SiH2Cl2 adsorbed at the bare (100) facet of TiC, coverage 0.82 per nm², reacted: split into SiH2Cl (on C and Ti) and Cl (on Ti), 1 Si-Cl bond opened; rev-vdW-DF2 (remark: the same calculation in r2SCAN+rVV10 missed its lab check; other products may be lower); reactive adsorption energy from the gas (negative if exothermic): -1.34 eV
(CH3)3SiCl adsorbed on bare Nb(110), coverage 0.81 per nm², reacted: split into SiC3H9 (on Nb) and Cl (on Nb), 1 Si-Cl bond opened; r2SCAN+rVV10 (remark: this method missed its lab check; other products may be lower); reactive adsorption energy from the gas (negative if exothermic): -2.93 eV
InMe3 adsorbed on bare Re(0001), coverage 0.95 per nm², reacted: split into InCH3 (on Re) and 2 × CH3 (on Re), 2 In-C bonds opened; r2SCAN+rVV10 (remark: this method missed its lab check); reactive adsorption energy from the gas (negative if exothermic): -4.25 eV
O2 adsorbed on H-terminated Ge(111), with one H on each top Ge atom, coverage 0.80 per nm², reacted: O2H (with H from the surface, on Ge); ωB97M-V//r2SCAN+rVV10 (remark: not checked against measurements; other products may be lower); reactive adsorption energy from the gas (negative if exothermic): -1.73 eV
CF2 adsorbed on bare tetragonal SrTiO3(001), SrO-ended, coverage 0.83 per nm², reacted: split into CO (with O from the surface, on Sr), F (on Sr and Ti) and F (on Sr), 2 C-F bonds opened; RPBE-D3//r2SCAN+rVV10 (remark: not checked against measurements; the real surface's reconstruction is left out; other products may be lower); reactive adsorption energy from the gas (negative if exothermic): -4.91 eV
acetylacetone (enol) adsorbed on bare monoclinic ZrO2(001), coverage 0.93 per nm², reacted: split into C5H7O2 (on Zr) and H (on O), 1 O-H bond opened; ωB97M-V//r2SCAN+rVV10 (remark: the surface is metastable, as it has a lower form; other products may be lower); reactive adsorption energy from the gas (negative if exothermic): -4.15 eV
CF2/α-Al2O3(0001), hydroxylated (terminal OH: 5.1 nm⁻², bridging OH: 5.1 nm⁻²), coverage 0.73 per nm², reacted: CHF2 (with H from the surface, on O); ωB97M-V//r2SCAN+rVV10 (remark: not checked against measurements; other products may be lower); reactive adsorption energy from the gas (negative if exothermic): -2.99 eV
O3 adsorbed on GaN(0001) with 3/4 of the surface Ga atoms capped by H, coverage 0.95 per nm², reacted: split into O2H (with H from the surface, on Ga) and OH (with H from the surface, on Ga), 1 O-O bond opened; rev-vdW-DF2//r2SCAN+rVV10 (remark: not checked against measurements; the slab has an unscreened polarization field; other products may be lower); reactive adsorption energy from the gas (negative if exothermic): -6.54 eV
GaMe3 adsorbed on AlN(0001), with three F for every four top Al atoms, coverage 1.00 per nm², reacted: split into GaC2H6 (on Al and F) and CH3 (on Al), 1 Ga-C bond opened; RPBE-D3//r2SCAN+rVV10 (remark: not checked against measurements; the slab has an unscreened polarization field; other products may be lower); reactive adsorption energy from the gas (negative if exothermic): -2.52 eV
ZrCp(NMe2)3 adsorbed on α-cristobalite SiO2(101) with 4.9 F per nm², coverage 0.61 per nm², reacted: split into ZrC9H17N2F (with F from the surface, unbound) and C2H6N (on Si), 1 Zr-N bond opened; RPBE-D3//r2SCAN+rVV10 (remark: not checked against measurements; other products may be lower); reactive adsorption energy from the gas (negative if exothermic): -1.29 eV
BCl3 on clean diamond(100) with an (2×1) reconstruction of unbuckled dimers, coverage 0.99 per nm², reacted: split into BCl2 (on C) and Cl (on C), 1 B-Cl bond opened; HSE06-D3//r2SCAN+rVV10 (remark: the same calculation in r2SCAN+rVV10 missed its lab check; other products may be lower); reactive adsorption energy from the gas (negative if exothermic): -2.87 eV
adsorbed triethylgallium on an adsorbate-free Ni(111) surface, coverage 1.20 per nm², reacted: split into GaC2H5 (on Ni) and 2 × C2H5 (on Ni), 2 Ga-C bonds opened; r2SCAN+rVV10 (remark: this method missed its lab check; other products may be lower); reactive adsorption energy from the gas (negative if exothermic): -2.89 eV
H2O2 adsorbed at the bare (110) facet of In0.5Ga0.5As, coverage 0.69 per nm², reacted: split into OH (on As) and OH (on Ga), 1 O-O bond opened; RPBE-D3//r2SCAN+rVV10 (remark: the same calculation in r2SCAN+rVV10 missed its lab check; the alloy is an ordered stand-in; other products may be lower); reactive adsorption energy from the gas (negative if exothermic): -3.30 eV
SiHMe3 adsorbed on bare bixbyite Y2O3(111), coverage 0.52 per nm², reacted: split into SiC3H9 (on O) and H (on Y), 1 Si-H bond opened; RPBE-D3//r2SCAN+rVV10 (remark: not checked against measurements; other products may be lower); reactive adsorption energy from the gas (negative if exothermic): -1.71 eV
Me3Ga on the clean (110) face of GaSb, coverage 0.63 per nm², reacted: split into GaC2H6 (on Sb) and CH3 (on Ga), 1 Ga-C bond opened; RPBE-D3//r2SCAN+rVV10 (remark: the same calculation in r2SCAN+rVV10 missed its lab check; other products may be lower); reactive adsorption energy from the gas (negative if exothermic): -1.00 eV
WCl5 on free-standing monolayer MoS2 with 1/16 of the top-layer S atoms removed, coverage 0.72 per nm², reacted: split into WCl4 (unbound) and Cl (on Mo), 1 W-Cl bond opened; RPBE-D3//r2SCAN+rVV10 (remark: not checked against measurements; other products may be lower); reactive adsorption energy from the gas (negative if exothermic): -0.54 eV
adsorbed ClF3 on the hydroxylated (001) surface of monoclinic HfO2, with 7.6 bridging OH groups per nm², coverage 0.95 per nm², reacted: split into F2Cl (on Hf and O) and F (on Hf), 1 Cl-F bond opened; r2SCAN+rVV10 (remark: not checked against measurements; other products may be lower); reactive adsorption energy from the gas (negative if exothermic): -2.69 eV
NF3 adsorbed on bare hexagonal La2O3(0001), coverage 0.83 per nm², reacted: split into NO (with O from the surface, on La and O) and 3 × F (on La), 3 F-N bonds opened; ωB97M-V//r2SCAN+rVV10 (remark: not checked against measurements; other products may be lower); reactive adsorption energy from the gas (negative if exothermic): -6.77 eV
BCl3 adsorbed on bare IrO2(110), coverage 0.83 per nm², reacted: split into BCl2 (on Ir and O) and Cl (on Ir), 1 B-Cl bond opened; rev-vdW-DF2 (remark: the same calculation in r2SCAN+rVV10 missed its lab check; the thin slab distorts; other products may be lower); reactive adsorption energy from the gas (negative if exothermic): -3.49 eV
SiMe3(NHSiMe3) adsorbed on fluorinated rutile TiO2(110), with 5.2 terminal F and 5.2 bridging F per nm², coverage 0.87 per nm², reacted: Si2C6H19NF (with F from the surface, unbound), 1 Si-C bond opened and 1 C-N bond formed; rev-vdW-DF2//r2SCAN+rVV10 (remark: not checked against measurements; electrons probably enter the slab's conduction band, so it's sensitive to the cell and method; depends on the slab's thickness; the surface is metastable, as it has a lower form; other products may be lower); reactive adsorption energy from the gas (negative if exothermic): -2.28 eV
NF3 adsorbed on bare β-Si3N4(0001), coverage 0.67 per nm², reacted: split into N (on N) and 3 × F (on Si), 3 F-N bonds opened; ωB97M-V//r2SCAN+rVV10 (remark: not checked against measurements; the surface is metastable, as it has a lower form; other products may be lower); reactive adsorption energy from the gas (negative if exothermic): -13.49 eV
SiMe3(NHSiMe3) adsorbed on bare TiN(111), ending in Ti, coverage 0.68 per nm², reacted: split into Si2C6H13N (on Ti) and 6 × H (on Ti), 6 C-H bonds opened; vdW-DF2 (remark: the same calculation in r2SCAN+rVV10 missed its lab check; other products may be lower); reactive adsorption energy from the gas (negative if exothermic): -9.06 eV
bare Si(111)-(2×2) with adatoms and rest atoms, with adsorbed SiH2Cl2, coverage 0.65 per nm², reacted: split into SiH2Cl (on Si) and Cl (on Si), 1 Si-Cl bond opened; HSE06-D3//r2SCAN+rVV10 (remark: the same calculation in r2SCAN+rVV10 missed its lab check; other products may be lower); reactive adsorption energy from the gas (negative if exothermic): -2.39 eV
AsH3(ads) on clean Ta(110), coverage 0.81 per nm², reacted: split into As (on Ta) and 3 × H (on Ta), 3 As-H bonds opened; vdW-DF2 (remark: the same calculation in r2SCAN+rVV10 missed its lab check); reactive adsorption energy from the gas (negative if exothermic): -4.78 eV
SiHCl3 adsorbed at a hydroxylated β-Ga2O3(010) surface with 5.8 singly coordinated and 5.8 bridging OH per nm², coverage 0.73 per nm², reacted: split into SiHCl2 (on O) and Cl (on Ga), 1 Si-Cl bond opened; ωB97M-V//r2SCAN+rVV10 (remark: not checked against measurements; other products may be lower); reactive adsorption energy from the gas (negative if exothermic): -1.56 eV
W(CO)6 adsorbed on bare Cu(100), coverage 0.99 per nm², reacted: split into WC5O5 (on Cu) and CO (on Cu), 1 W-C bond opened; r2SCAN+rVV10 (remark: this method missed its lab check; other products may be lower); reactive adsorption energy from the gas (negative if exothermic): -2.53 eV
AlEt3 adsorbed on bare bixbyite In2O3(111), coverage 0.56 per nm², reacted: split into AlC4H10 (on O) and C2H5 (on O), 1 Al-C bond opened; rev-vdW-DF2//r2SCAN+rVV10 (remark: not checked against measurements; electrons probably enter the slab's conduction band, so it's sensitive to the cell and method; counts from the monomer, though the vapour can be largely dimers; other products may be lower); reactive adsorption energy from the gas (negative if exothermic): -3.58 eV
SiHMe3 adsorbed on hydroxylated rutile SnO2(110), with 4.7 terminal OH and 4.7 bridging OH per nm², coverage 0.78 per nm², reacted: split into SiC3H9 (on O) and OH (with O from the surface, unbound), 1 Si-H bond opened; r2SCAN+rVV10 (remark: not checked against measurements; electrons probably enter the slab's conduction band, so it's sensitive to the cell and method; depends on the slab's thickness; other products may be lower); reactive adsorption energy from the gas (negative if exothermic): -0.53 eV